DFT results

Q: What does RPBE give for interstitial H at the coincidence interface of tetragonal MoSi2(110) with β-Si3N4(0001) (one solute atom per 0.53 nm², matched at 3:1 surface cells, rotated by 29.9°, Si3N4 strained by 3.1% and 2.8%) (remark: not checked against measurements; an idealized interface, with no sites tried inside the Si3N4)?
A: The E_seg at the most stable site, relative to a bulk MoSi₂ interstitial site (negative = bound) is -1.49 eV.

Task: estimate the r²SCAN result for interstitial O at the coincidence interface of tetragonal MoSi2(110) with Si-terminated 3C-SiC(111) (most stable interstitial site, one solute atom per 0.71 nm², matched at 4:9 surface cells, rotated by 0.1°, SiC strained by -2% and -2.3%) (remark: not checked against measurements; an idealized interface, with no sites tried inside the SiC).
Answer: E_seg relative to a bulk MoSi₂ interstitial site (negative = bound) -4.64 eV